| Compound | Symmetry | Method | Result |
|---|---|---|---|
| RhAuSn2 intermetallic | P-3m1, trigonal | DFT-r2SCAN | lattice constant a 4.157 Å; lattice constant c 5.517 Å; density 10.80 g/cm³; mean distance to the nearest neighbour 2.711 Å; shortest distance between two atoms 2.696 Å |
| Y8PtSe3S4 | R-3m, rhombohedral | DFT-PBEsol | density of states within about 0.4 eV of the Fermi level 0.470 states/eV per atom |